{"formula": "near-interfacial V_O defect with one H atom added, a-HfO2 on a-In2O3", "case": "at a depth of 0.6 Å in amorphous In2O3 from interface 1", "xc": "HSE06 hybrid DFT", "remark": "one site in one model; one charge is only metastable; the passivant doesn't stay bonded at the defect; includes a wider rearrangement of the stack; this method missed its lab check", "+3/+2 CTL referenced to the VBM of amorphous In2O3 [eV]": 3.47}